Crystal; Case; Method; Remark; Result
N-decorated O vacancy near the interface of amorphous Al2O3 on amorphous InGa3Zn2O8; 0.8 Å into the amorphous InGa3Zn2O8 from interface 2; HSE06; "one site in one model; this method missed its lab check"; isotropic N-14 hyperfine coupling of the atom with the most spin (charge state 0) 28.1 MHz
amorphous mixed oxide of indium, gallium and zinc in the atomic proportions 2:1:3; "In atom (bonded to 6 O; 3.55 Å from the defect) at an O vacancy (charge 0; the missing O was bonded to 1 In and 2 Zn; nearest metals In at 1.2 Å, Zn at 2.3 Å, Zn at 2.4 Å, In at 3.0 Å and Zn at 3.1 Å)"; r²SCAN; "not checked against measurements; a learned potential made the glass; includes a lasting rearrangement of the glass; with the core hole its sign may differ"; "initial-state In 1s binding-energy shift (relative to its element's mean in the defect-free film) -0.13 eV; initial-state In 1s binding-energy shift (relative to the same atom without the defect) -0.18 eV"
amorphous InZnO_x (In/Zn = 1/2); Zn atom (bonded to 5 O at 1.96 to 2.32 Å), defect-free, quenched sample 1; LAK on r2SCAN geometries; "such values missed their lab check; a learned potential made the glass"; quadrupole coupling C_Q of ⁶⁷Zn -20.1 MHz
step with initial state cyclo[C(C(C)(CH3))CCHC(CH3)(O)CHCH]* and final state cyclo[C(C(C)(CH2))CCHC(CH3)(O)CHCH]* + H* on Ru (10-11); -; optB88-vdW//rev-vdW-DF2; the same calculation in rev-vdW-DF2 missed its lab check; activation barrier from the adsorbed reactant 0.72 eV